Crystal & Case & Functional & Zero-point energy shift of the penetration transition state relative to the free-gas limit [eV] \\
\hline
one H$_2$S molecule on isolated monolayer h-BN perforated by a ten-atom, two-ring pore with 8 edge atoms each passivated by one H & two-sided asymmetry of the relaxed defect, with one side defined as upper & r2SCAN+rVV10 & 0.049 \\
one H2O molecule on free-standing graphene with a four-atom hole (one C and its three neighbours) & - & r2SCAN+rVV10 & 0.127 \\
one Xe atom on free-standing monolayer h-BN with a 13-atom hole (the three rings about one B) whose 9 rim atoms each carry one H & - & r2SCAN+rVV10 & 0.008 \\